| crystal | symmetry | case | functional | number of singly occupied orbitals in the +1 charge state | number of singly occupied orbitals in the 0 charge state |
|---|---|---|---|---|---|
| CaSc2TiO6 | R3 | Ca vacancy | r2SCAN with HSE06 band edges | 1 | 0.00 |